Simulation summary

Q: What does DFT-r2SCAN give for amorphous Mo2C with one Mo atom replaced by Ag (averaged over the different sites) (remark: not checked against measurements; a learned potential made the glass; only 2 sites gave a value; sites were chosen for an easy hop of the host's atom)?
A: The migration barrier into a neighboring Mo vacancy is 0.18 eV and the difference in vacancy-mediated diffusion activation energy from Mo self-diffusion, taken as barrier difference less vacancy binding energy is -1.03 eV.